1. Sc2ZrO (10-10) in P6_3/mmc, 8.2 Å film: DFT-r2SCAN surface energy 1.71 J/m²
2. weberite (Na2MgAlF7), point defect S_F (next to 1 Al), 1 in 28: DFT-PBEsol net spin moment of the cell 1 μB, largest spin moment on one atom 0.607 μB